Calculated properties

crystal, space group, theory, remark, magnetic moment per atom [μ_B/atom]
Cu3SiS4, "I-42m, No. 121", r2SCAN meta-GGA, -, 0.00
YZrN2, Fd-3m, r2SCAN meta-GGA, -, 0.00
TiTeS, P3m1, r2SCAN+rVV10, -, 0.00
LiAg2AuSi2P4, "C2, No. 5", r2SCAN meta-GGA, -, 0.00
Ti4Ag9C3, "R-3m, No. 166", DFT (PBEsol), -, 0.00
Na3Te2Br, "R-3c, No. 167", r2SCAN+rVV10, -, 0.00
NaMgN, "P4/nmm, No. 129", r2SCAN meta-GGA, -, 0.00
Pt5Te4, "P21/c, No. 14", r2SCAN meta-GGA, -, 0.00
perovskite-type YRh3B, Pm-3m, r2SCAN+rVV10, the magnetic order is undecided, 0.10
WRu2, "Cmcm, No. 63", r2SCAN meta-GGA, -, 0.00
Sc6O5, "C2/m, No. 12", r2SCAN meta-GGA, -, 0.00
Pb3ZnO4, "I-43m, No. 217", r2SCAN meta-GGA, -, 0.00
CoB, "F-43m, No. 216", r2SCAN+rVV10, -, 0.00
InGa3N4, P-43m, r2SCAN+rVV10, -, 0.00
Cu2PdTe3, "P63/mmc, No. 194", r2SCAN meta-GGA, -, 0.00
Co7ZnB4, "Cmmm, No. 65", r2SCAN meta-GGA, -, 0.00